We ran TPSS on C replacing B in AlB2-type YB2 [No. 191] (-1% (0001) epitaxial strain, dopant fraction 1/16) (remark: doubtful: it includes the strain energy of another functional's geometry) and found that its ΔE_sub is 0.4 eV. When S substituting for Sb (next to 1 Al and 3 In) in In2AlAsSb2 [P3m1] (1 in 8) is calculated with PET-OMat-S (machine-learned potential), the ΔE_sub is -0.8 eV.